Relaxed structures from a DFT study of an ordered alloy with Li on 1 of 16 W sites in W (Im-3m); neutral W15Li cell of symmetry Pm-3m, in tension along [100]

They can include metastable forms, forms that only their symmetry keeps from distorting, and reference structures, such as a clean host or a free molecule. Many lattices were held, and may come from another functional.

The crystal with its guest (W15Li), relaxed in r2SCAN with the lattice free:
{"group": "Pm-3m", "cell": {"a": 6.308}, "sites": [["Li", "1a", 0, 0, 0], ["W", "1b", 0.5, 0.5, 0.5], ["W", "3c", 0, 0.5, 0.5], ["W", "3d", 0, 0, 0.5], ["W", "8g", 0.2501, 0.2501, 0.2501]]}

The crystal with its guest (W15Li), relaxed in r2SCAN with its tensile strain held at 1% and its other strains free:
{"group": "P4/mmm", "cell": {"a": 6.29, "c": 6.372}, "sites": [["Li", "1a", 0, 0, 0], ["W", "1b", 0, 0, 0.5], ["W", "1c", 0.5, 0.5, 0], ["W", "1d", 0.5, 0.5, 0.5], ["W", "2e", 0, 0.5, 0.5], ["W", "2f", 0, 0.5, 0], ["W", "8r", 0.2501, 0.2501, 0.2504]]}

The crystal with its guest (W15Li), relaxed in r2SCAN with its tensile strain held at 2.5% and its other strains free:
{"group": "P4/mmm", "cell": {"a": 6.265, "c": 6.466}, "sites": [["Li", "1a", 0, 0, 0], ["W", "1b", 0, 0, 0.5], ["W", "1c", 0.5, 0.5, 0], ["W", "1d", 0.5, 0.5, 0.5], ["W", "2e", 0, 0.5, 0.5], ["W", "2f", 0, 0.5, 0], ["W", "8r", 0.25, 0.25, 0.2509]]}

The crystal with its guest (W15Li), relaxed in r2SCAN with its tensile strain held at 5% and its other strains free:
{"group": "P4/mmm", "cell": {"a": 6.222, "c": 6.624}, "sites": [["Li", "1a", 0, 0, 0], ["W", "1b", 0, 0, 0.5], ["W", "1c", 0.5, 0.5, 0], ["W", "1d", 0.5, 0.5, 0.5], ["W", "2e", 0, 0.5, 0.5], ["W", "2f", 0, 0.5, 0], ["W", "8r", 0.2498, 0.2498, 0.2517]]}

The crystal with its guest (W15Li), relaxed in r2SCAN with its tensile strain held at 7.5% and its other strains free:
{"group": "P4/mmm", "cell": {"a": 6.178, "c": 6.782}, "sites": [["Li", "1a", 0, 0, 0], ["W", "1b", 0, 0, 0.5], ["W", "1c", 0.5, 0.5, 0], ["W", "1d", 0.5, 0.5, 0.5], ["W", "2e", 0, 0.5, 0.5], ["W", "2f", 0, 0.5, 0], ["W", "8r", 0.2496, 0.2496, 0.2525]]}

The crystal with its guest (W15Li), relaxed in r2SCAN with its tensile strain held at 10% and its other strains free:
{"group": "P4/mmm", "cell": {"a": 6.13, "c": 6.939}, "sites": [["Li", "1a", 0, 0, 0], ["W", "1b", 0, 0, 0.5], ["W", "1c", 0.5, 0.5, 0], ["W", "1d", 0.5, 0.5, 0.5], ["W", "2e", 0, 0.5, 0.5], ["W", "2f", 0, 0.5, 0], ["W", "8r", 0.2493, 0.2493, 0.253]]}

The crystal with its guest (W15Li), relaxed in r2SCAN with its tensile strain held at 12.5% and its other strains free:
{"group": "P4/mmm", "cell": {"a": 6.077, "c": 7.097}, "sites": [["Li", "1a", 0, 0, 0], ["W", "1b", 0, 0, 0.5], ["W", "1c", 0.5, 0.5, 0], ["W", "1d", 0.5, 0.5, 0.5], ["W", "2e", 0, 0.5, 0.5], ["W", "2f", 0, 0.5, 0], ["W", "8r", 0.2491, 0.2491, 0.2532]]}

The crystal with its guest (W15Li), relaxed in r2SCAN with its tensile strain held at 17.5% and its other strains free:
{"group": "P4/mmm", "cell": {"a": 5.964, "c": 7.412}, "sites": [["Li", "1a", 0, 0, 0], ["W", "1b", 0, 0, 0.5], ["W", "1c", 0.5, 0.5, 0], ["W", "1d", 0.5, 0.5, 0.5], ["W", "2e", 0, 0.5, 0.5], ["W", "2f", 0, 0.5, 0], ["W", "8r", 0.2487, 0.2487, 0.2525]]}

The crystal with its guest (W15Li), relaxed in r2SCAN with its tensile strain held at 15% and its other strains free:
{"group": "P4/mmm", "cell": {"a": 6.025, "c": 7.255}, "sites": [["Li", "1a", 0, 0, 0], ["W", "1b", 0, 0, 0.5], ["W", "1c", 0.5, 0.5, 0], ["W", "1d", 0.5, 0.5, 0.5], ["W", "2e", 0, 0.5, 0.5], ["W", "2f", 0, 0.5, 0], ["W", "8r", 0.2489, 0.2489, 0.2534]]}

The crystal with its guest (W15Li), relaxed in PBEsol with the lattice free:
{"group": "Pm-3m", "cell": {"a": 6.28}, "sites": [["Li", "1a", 0, 0, 0], ["W", "1b", 0.5, 0.5, 0.5], ["W", "3c", 0, 0.5, 0.5], ["W", "3d", 0, 0, 0.5], ["W", "8g", 0.25, 0.25, 0.25]]}

The crystal with its guest (W15Li), relaxed in PBEsol with its tensile strain held at 1% and its other strains free:
{"group": "P4/mmm", "cell": {"a": 6.262, "c": 6.343}, "sites": [["Li", "1a", 0, 0, 0], ["W", "1b", 0, 0, 0.5], ["W", "1c", 0.5, 0.5, 0], ["W", "1d", 0.5, 0.5, 0.5], ["W", "2e", 0, 0.5, 0.5], ["W", "2f", 0, 0.5, 0], ["W", "8r", 0.25, 0.25, 0.2503]]}

The crystal with its guest (W15Li), relaxed in PBEsol with its tensile strain held at 2.5% and its other strains free:
{"group": "P4/mmm", "cell": {"a": 6.236, "c": 6.437}, "sites": [["Li", "1a", 0, 0, 0], ["W", "1b", 0, 0, 0.5], ["W", "1c", 0.5, 0.5, 0], ["W", "1d", 0.5, 0.5, 0.5], ["W", "2e", 0, 0.5, 0.5], ["W", "2f", 0, 0.5, 0], ["W", "8r", 0.2499, 0.2499, 0.2507]]}

The crystal with its guest (W15Li), relaxed in PBEsol with its tensile strain held at 5% and its other strains free:
{"group": "P4/mmm", "cell": {"a": 6.192, "c": 6.594}, "sites": [["Li", "1a", 0, 0, 0], ["W", "1b", 0, 0, 0.5], ["W", "1c", 0.5, 0.5, 0], ["W", "1d", 0.5, 0.5, 0.5], ["W", "2e", 0, 0.5, 0.5], ["W", "2f", 0, 0.5, 0], ["W", "8r", 0.2498, 0.2498, 0.2512]]}

The crystal with its guest (W15Li), relaxed in PBEsol with its tensile strain held at 7.5% and its other strains free:
{"group": "P4/mmm", "cell": {"a": 6.147, "c": 6.751}, "sites": [["Li", "1a", 0, 0, 0], ["W", "1b", 0, 0, 0.5], ["W", "1c", 0.5, 0.5, 0], ["W", "1d", 0.5, 0.5, 0.5], ["W", "2e", 0, 0.5, 0.5], ["W", "2f", 0, 0.5, 0], ["W", "8r", 0.2496, 0.2496, 0.2518]]}

The crystal with its guest (W15Li), relaxed in PBEsol with its tensile strain held at 10% and its other strains free:
{"group": "P4/mmm", "cell": {"a": 6.098, "c": 6.908}, "sites": [["Li", "1a", 0, 0, 0], ["W", "1b", 0, 0, 0.5], ["W", "1c", 0.5, 0.5, 0], ["W", "1d", 0.5, 0.5, 0.5], ["W", "2e", 0, 0.5, 0.5], ["W", "2f", 0, 0.5, 0], ["W", "8r", 0.2494, 0.2494, 0.2523]]}

The crystal with its guest (W15Li), relaxed in PBEsol with its tensile strain held at 12.5% and its other strains free:
{"group": "P4/mmm", "cell": {"a": 6.044, "c": 7.065}, "sites": [["Li", "1a", 0, 0, 0], ["W", "1b", 0, 0, 0.5], ["W", "1c", 0.5, 0.5, 0], ["W", "1d", 0.5, 0.5, 0.5], ["W", "2e", 0, 0.5, 0.5], ["W", "2f", 0, 0.5, 0], ["W", "8r", 0.2492, 0.2492, 0.2525]]}

The crystal with its guest (W15Li), relaxed in PBEsol with its tensile strain held at 17.5% and its other strains free:
{"group": "P4/mmm", "cell": {"a": 5.923, "c": 7.379}, "sites": [["Li", "1a", 0, 0, 0], ["W", "1b", 0, 0, 0.5], ["W", "1c", 0.5, 0.5, 0], ["W", "1d", 0.5, 0.5, 0.5], ["W", "2e", 0, 0.5, 0.5], ["W", "2f", 0, 0.5, 0], ["W", "8r", 0.249, 0.249, 0.2502]]}

The crystal with its guest (W15Li), relaxed in PBEsol with its tensile strain held at 16.25% and its other strains free:
{"group": "P4/mmm", "cell": {"a": 5.959, "c": 7.301}, "sites": [["Li", "1a", 0, 0, 0], ["W", "1b", 0, 0, 0.5], ["W", "1c", 0.5, 0.5, 0], ["W", "1d", 0.5, 0.5, 0.5], ["W", "2e", 0, 0.5, 0.5], ["W", "2f", 0, 0.5, 0], ["W", "8r", 0.2489, 0.2489, 0.2522]]}

The crystal with its guest (W15Li), relaxed in PBEsol with its tensile strain held at 15% and its other strains free:
{"group": "P4/mmm", "cell": {"a": 5.988, "c": 7.222}, "sites": [["Li", "1a", 0, 0, 0], ["W", "1b", 0, 0, 0.5], ["W", "1c", 0.5, 0.5, 0], ["W", "1d", 0.5, 0.5, 0.5], ["W", "2e", 0, 0.5, 0.5], ["W", "2f", 0, 0.5, 0], ["W", "8r", 0.249, 0.249, 0.2522]]}

The crystal with its guest (W15Li), relaxed in RPBE with the lattice free:
{"group": "Pm-3m", "cell": {"a": 6.367}, "sites": [["Li", "1a", 0, 0, 0], ["W", "1b", 0.5, 0.5, 0.5], ["W", "3c", 0, 0.5, 0.5], ["W", "3d", 0, 0, 0.5], ["W", "8g", 0.2501, 0.2501, 0.2501]]}

The crystal with its guest (W15Li), relaxed in RPBE with its tensile strain held at 1% and its other strains free:
{"group": "P4/mmm", "cell": {"a": 6.348, "c": 6.43}, "sites": [["Li", "1a", 0, 0, 0], ["W", "1b", 0, 0, 0.5], ["W", "1c", 0.5, 0.5, 0], ["W", "1d", 0.5, 0.5, 0.5], ["W", "2e", 0, 0.5, 0.5], ["W", "2f", 0, 0.5, 0], ["W", "8r", 0.2501, 0.2501, 0.2504]]}

The crystal with its guest (W15Li), relaxed in RPBE with its tensile strain held at 2.5% and its other strains free:
{"group": "P4/mmm", "cell": {"a": 6.322, "c": 6.526}, "sites": [["Li", "1a", 0, 0, 0], ["W", "1b", 0, 0, 0.5], ["W", "1c", 0.5, 0.5, 0], ["W", "1d", 0.5, 0.5, 0.5], ["W", "2e", 0, 0.5, 0.5], ["W", "2f", 0, 0.5, 0], ["W", "8r", 0.25, 0.25, 0.2508]]}

The crystal with its guest (W15Li), relaxed in RPBE with its tensile strain held at 5% and its other strains free:
{"group": "P4/mmm", "cell": {"a": 6.277, "c": 6.685}, "sites": [["Li", "1a", 0, 0, 0], ["W", "1b", 0, 0, 0.5], ["W", "1c", 0.5, 0.5, 0], ["W", "1d", 0.5, 0.5, 0.5], ["W", "2e", 0, 0.5, 0.5], ["W", "2f", 0, 0.5, 0], ["W", "8r", 0.2498, 0.2498, 0.2515]]}

The crystal with its guest (W15Li), relaxed in RPBE with its tensile strain held at 7.5% and its other strains free:
{"group": "P4/mmm", "cell": {"a": 6.234, "c": 6.844}, "sites": [["Li", "1a", 0, 0, 0], ["W", "1b", 0, 0, 0.5], ["W", "1c", 0.5, 0.5, 0], ["W", "1d", 0.5, 0.5, 0.5], ["W", "2e", 0, 0.5, 0.5], ["W", "2f", 0, 0.5, 0], ["W", "8r", 0.2496, 0.2496, 0.2522]]}

The crystal with its guest (W15Li), relaxed in RPBE with its tensile strain held at 10% and its other strains free:
{"group": "P4/mmm", "cell": {"a": 6.183, "c": 7.003}, "sites": [["Li", "1a", 0, 0, 0], ["W", "1b", 0, 0, 0.5], ["W", "1c", 0.5, 0.5, 0], ["W", "1d", 0.5, 0.5, 0.5], ["W", "2e", 0, 0.5, 0.5], ["W", "2f", 0, 0.5, 0], ["W", "8r", 0.2494, 0.2494, 0.2528]]}

The crystal with its guest (W15Li), relaxed in RPBE with its tensile strain held at 12.5% and its other strains free:
{"group": "P4/mmm", "cell": {"a": 6.13, "c": 7.162}, "sites": [["Li", "1a", 0, 0, 0], ["W", "1b", 0, 0, 0.5], ["W", "1c", 0.5, 0.5, 0], ["W", "1d", 0.5, 0.5, 0.5], ["W", "2e", 0, 0.5, 0.5], ["W", "2f", 0, 0.5, 0], ["W", "8r", 0.2492, 0.2492, 0.253]]}

The crystal with its guest (W15Li), relaxed in RPBE with its tensile strain held at 17.5% and its other strains free:
{"group": "P4/mmm", "cell": {"a": 6.01, "c": 7.481}, "sites": [["Li", "1a", 0, 0, 0], ["W", "1b", 0, 0, 0.5], ["W", "1c", 0.5, 0.5, 0], ["W", "1d", 0.5, 0.5, 0.5], ["W", "2e", 0, 0.5, 0.5], ["W", "2f", 0, 0.5, 0], ["W", "8r", 0.2489, 0.2489, 0.2514]]}

The crystal with its guest (W15Li), relaxed in RPBE with its tensile strain held at 16.25% and its other strains free:
{"group": "P4/mmm", "cell": {"a": 6.043, "c": 7.401}, "sites": [["Li", "1a", 0, 0, 0], ["W", "1b", 0, 0, 0.5], ["W", "1c", 0.5, 0.5, 0], ["W", "1d", 0.5, 0.5, 0.5], ["W", "2e", 0, 0.5, 0.5], ["W", "2f", 0, 0.5, 0], ["W", "8r", 0.2488, 0.2488, 0.2529]]}

The crystal with its guest (W15Li), relaxed in RPBE with its tensile strain held at 15% and its other strains free:
{"group": "P4/mmm", "cell": {"a": 6.073, "c": 7.322}, "sites": [["Li", "1a", 0, 0, 0], ["W", "1b", 0, 0, 0.5], ["W", "1c", 0.5, 0.5, 0], ["W", "1d", 0.5, 0.5, 0.5], ["W", "2e", 0, 0.5, 0.5], ["W", "2f", 0, 0.5, 0], ["W", "8r", 0.249, 0.249, 0.253]]}
